First-principles data

low-cristobalite SiO₂(101) (single-silanol coverage: 4.9 nm⁻²), band of the O-H stretch of hydrogen-bonded OH bonded to Hf and Si (one mode per cell) at the reacting site before the step O-HfCl3* + tBuOH → O-HfCl2(OtBu)* + HCl (earlier: HfCl4 binds at O-H and loses Cl as HCl), cell area 1.6 nm² by PBEsol (remark: not checked against measurements) => surface-normal component of the infrared intensity per cell 4.1 km/mol